{"compound": "Pd4P", "space_group": "I41/a", "system": "(001) surface, 8.3 Å film", "method": "HSE06 hybrid DFT", "remark": "doubtful: it includes the strain energy of another functional's geometry", "surface energy σ [J m⁻²]": 1.39}
{"compound": "LaRhP", "space_group": "I4₁md", "system": "(110) slab, 4.3 Å thick film", "method": "MS-PBEl", "remark": "doubtful: it includes the strain energy of another functional's geometry", "surface energy σ [J m⁻²]": 1.04}
{"compound": "MgLaZn", "space_group": "P-62m", "system": "(10-10) surface, 19.1 Å film", "method": "MACE-MPA-0 (machine-learned potential)", "surface energy σ [J m⁻²]": 0.89}
{"compound": "CrNi5", "space_group": "P4/mmm", "system": "(101) surface, 9.5 Å film", "method": "r2SCAN meta-GGA", "remark": "doubtful: the cells may be in different spin or electronic states, so their differences needn't come from the stated change", "surface energy σ [J m⁻²]": 2.44}
{"compound": "Pt₅Al", "space_group": "P-62m", "system": "(10-10) slab, 4.1 Å thick film", "method": "PET-OMat-S (machine-learned potential)", "surface energy σ [J m⁻²]": 1.82}
{"compound": "perovskite ZnGeO₃", "space_group": "Pnma", "system": "(001) slab, 5.0 Å thick film", "method": "r2SCAN meta-GGA", "surface energy σ [J m⁻²]": 1.27}
{"compound": "YSc₂Ni₃", "space_group": "P4/mmm", "system": "(110) slab, 6.8 Å thick film", "method": "PET-OMat-S (machine-learned potential)", "surface energy σ [J m⁻²]": 1.12}
{"compound": "V₇Ru", "space_group": "I4/mmm", "system": "(100) slab, 4.2 Å thick film", "method": "HSE12", "remark": "doubtful: it includes the strain energy of another functional's geometry", "surface energy σ [J m⁻²]": 3.08}
{"compound": "ZrAuGa", "space_group": "P-6m2", "system": "(11-20) surface, 6.5 Å film", "method": "optB88-vdW", "remark": "doubtful: it includes the strain energy of another functional's geometry", "surface energy σ [J m⁻²]": 1.73}
{"compound": "Tl₂CdGeSe₄", "space_group": "I-42m", "system": "(001) slab, 10.0 Å thick film", "method": "PET-OMAD-S (machine-learned potential)", "surface energy σ [J m⁻²]": 0.69}
{"compound": "YPt₂Cu₂", "space_group": "I4/mmm", "system": "(100) slab, 7.5 Å thick film", "method": "r2SCAN meta-GGA", "surface energy σ [J m⁻²]": 1.55}
{"compound": "TaNi5", "space_group": "Cmmm", "system": "(100) surface, 3.6 Å film", "method": "EAM (force field)", "surface energy σ [J m⁻²]": 2.06}
{"compound": "CeRuAsO", "space_group": "P4/nmm", "system": "(100) slab, 8.1 Å thick film", "method": "DFT (PBEsol)", "surface energy σ [J m⁻²]": 1.62}
{"compound": "Rb₂KAs", "space_group": "P6₃/mmc", "system": "(11-20) slab, 14.6 Å thick film", "method": "HSE12s", "remark": "doubtful: it includes the strain energy of another functional's geometry", "surface energy σ [J m⁻²]": 0.26}
{"compound": "ordered Ba₀.₅Ca₀.₅Ni₂Ge", "space_group": "P-6m2", "system": "(11-20) slab, 10.2 Å thick film", "method": "DFT (PBEsol)", "surface energy σ [J m⁻²]": 1.24}
{"compound": "LaCuCoP₂", "space_group": "I-4m2", "system": "(100) slab, 7.9 Å thick film", "method": "HSEsol", "remark": "doubtful: it includes the strain energy of another functional's geometry", "surface energy σ [J m⁻²]": 1.28}